Computed values

scalar-relativistic r2SCAN gives the Be + Mo system (two neutral atoms in free space) (unrestricted formalism, lowest electronic state obtained) a net unpaired electron count at an internuclear distance of 0.1 Å of 2, a net unpaired electron count at an internuclear distance of 0.125 Å of 2, a net unpaired electron count at an internuclear distance of 0.15 Å of 2, a net unpaired electron count at an internuclear distance of 0.2 Å of 2, a net unpaired electron count at an internuclear distance of 0.25 Å of 2 and a net unpaired electron count at an internuclear distance of 0.3 Å of 2.

HSE06 on r2SCAN+rVV10 geometries gives a slab model of the monoclinic ZrO₂ (010) surface (P21/c, free-standing, 6 cation layers) (with 2 adsorbed NH₃ per face in a 27 Å² surface unit cell) (remark: not checked against measurements; sensitive to the arrangement of H) a magnitude of the vacuum-level offset between the two faces of 0.01 eV and a change in ionization potential relative to the bare film (from the bulk VBM, averaged over both surfaces) of -3.35 eV.

harmonic transition-state theory on RPBE//rev-vdW-DF2 gives surface decomposition of SiHCl₃* to SiCl₃* + H* on the Si termination of Mo₅Si₃(110) (remark: the saddle is mainly another motion than the bond's breaking; the reactant is unbound in this method, so this means little) a log10 of the forward rate coefficient in s⁻¹ at 200 °C of 10.0, a log10 of the forward rate coefficient in s⁻¹ at 300 °C of 10.4 and a log10 of the forward rate coefficient in s⁻¹ at 400 °C of 10.6.

r2SCAN+rVV10 predicts that a single Al adatom at a B-type step on Al(111) with In in every other edge site (remark: this method missed its lab check on metal adatoms; the adatom is metastable, as it's lower once it enters or rearranges the surface; the added element's arrangement is assumed) has an adsorption energy at the step foot, relative to the free atom (negative = bound) of -3.343 eV.

rev-vdW-DF2//r2SCAN+rVV10 predicts that the reaction O-H* + O-Hf(NEtMe)3* → (O)2Hf(NEtMe)2* + HNEtMe (later ligand exchange; following O-H* + Hf(NEtMe)4 → O-Hf(NEtMe)3* + HNEtMe; the grafted Hf is bonded to one O and two OH of the surface) on α-phase Al₂O₃(0001) surface after hydroxylation, with an areal density of bridging OH of 15.3 nm⁻² (1.37 nm² supercell) (remark: not checked against measurements) has a reaction energy ΔEr to the isolated products of 0.61 eV, a reaction energy to the separated products at the best site found of 0.07 eV, a ΔEr to the adsorbed product state, prior to desorption of -0.31 eV and an energy of desorption of the gaseous product of 0.92 eV.

harmonic transition-state theory on RPBE//rev-vdW-DF2 gives CH₃NC(CH₃)NCH₂* → CH₃NC(CH₃)NCH* + H* on Ru(0001) a log10 of the forward rate coefficient in s⁻¹ at 200 °C of 8.9, a log10 of the forward rate coefficient in s⁻¹ at 300 °C of 9.7, a log10 of the forward rate coefficient in s⁻¹ at 400 °C of 10.2, a log10(k_rev/s⁻¹) at 300 °C, per site at unit coverages of 7.4 and a log10 of the reaction probability per incident gas molecule at 300 °C of 0.0.

DFT-r2SCAN predicts that an In atom (bonded to 5 O; to 6 O without the defect; 2.49 Å from the defect) at an O vacancy holding one H (charge +1; as H on metal; the missing O was bonded to 3 In and 1 Zn; nearest metals In at 1.9 Å, In at 2.5 Å, In at 2.5 Å, Zn at 2.6 Å and In at 3.3 Å) in amorphous 5:1:3 indium-gallium-zinc oxide (remark: not checked against measurements; a learned potential made the glass; includes a lasting rearrangement of the glass; without the cell's charged background, about 0.2 eV higher per unit of positive charge; with the core hole its sign may differ) has an initial-state In 1s core-level binding energy shift relative to the In average in the defect-free film of -0.23 eV and an In 1s BE shift (initial state only, same atom, defective minus pristine) of 0.17 eV.

ωB97M-V//r2SCAN+rVV10 gives the reaction Ba(acac)2* → Ba vacancy + Ba(acac)2(g) at a top Ba atom (originally bonded to 7 F) on BaF₂(111) surface (1.48 nm² supercell) (remark: not checked against measurements) a desorption energy of the etching product of 5.31 eV.

RPBE//rev-vdW-DF2 gives a CH₃ adlayer on the Si-terminated IrSi(011) surface (axes b < a < c) (supercell area of 1.57 nm²) (remark: not checked against measurements) a coverage-averaged adsorption energy at 10.2/nm², per adsorbate, negative when stable of -1.48 eV.

r2SCAN ΔSCF predicts that an O atom (bonded to 2 Hf at 2.13 to 2.18 Å and 2 Zr at 2.25 to 2.30 Å; 4.1 Å into the orthorhombic Hf0.5Zr0.5O2 from the electrode's outer plane that the polarization points towards) in a stack of slab of orthorhombic Hf₀.₅Zr₀.₅O₂ between the (001) faces of two tungsten electrodes, with a further 6.0 O atoms per square nanometre (remark: atoms' shifts narrowly missed their lab check; one small model of the interface; the stack has a lower, rebuilt form; the shift's zero is unsure by a few tenths of an eV) has an O 1s core-level shift (CLS) from the BE averaged over sites in orthorhombic Hf₀.₅Zr₀.₅O₂ between 3 and 5.5 Å from the metal of -0.01 eV.

ωB97X-D3(BJ) gives the gas-phase reaction HfCp2Cl2 + SiH(NH2)3 → HfHCp2Cl + SiCl(NH2)3 (second reactant: a molecular model of a hydride on nitride; surface modeled: silicon nitride) a d(Hf-Cl) for the reacting bond of reactant 1 of 2.41 Å, a Hf–Cl Mayer bond order in the first reactant (reacting bond) of 1.03, an atomic charge of Hf in the first reactant from Hirshfeld population analysis of 0.51 e, an internuclear distance of the reacting Si–H bond in the second reactant of 1.49 Å, a second-reactant Mayer bond order for the Si–H bond that undergoes reaction of 0.95 and a Hirshfeld (stockholder) charge of silicon in the second reactant of 0.42 e.

LAK on r2SCAN geometries gives a Zn atom (bonded to 4 O at 1.91 to 2.10 Å) in amorphous In-Ga-Zn oxide (In:Ga:Zn = 2:1:2) (defect-free, quenched sample 3) (remark: such values missed their lab check; a learned potential made the glass) a ⁶⁷Zn quadrupolar coupling constant C_Q of 25.5 MHz.